Computed values

Q: What does PBE+D3(BJ) give for a substitutional titanium impurity at the antimony site (Ti_Sb) (site 2 of 4) in ordered Sb2S2.5Se0.5 [#1] (1 out of 12) (remark: doubtful: the moment doesn't fit the electron count, so bands are partly filled on this k-mesh)?
A: The net spin magnetic moment per cell is 0.667 Bohr magnetons and the maximum local spin moment is 0.475 Bohr magnetons.

Task: estimate the PBE+D3(BJ) result for CdCaC2O6 [#14] (remark: doubtful: it includes the strain energy of another functional's geometry).
Answer: formation energy from the elements -1.84 eV per atom

Q: What does PBE give for the (1 0 0) face of monoclinic cobalt monogermanide (17.0 Å thin film)?
A: The E_vac − EF is 4.02 eV.

Q: What does revPBE+D3(BJ) give for an ultrathin sheet of lanthanum oxyiodide [#129] (N = 2 layers)?
A: The ionization potential (IP) is 6.42 eV.